Simulation summary

BiRuO3 in R3m
functional: PBE
volume: 13.4 Å³ per atom

GeSi5 in P3m1
functional: optB88-vdW
volume: 20.9 Å³ per atom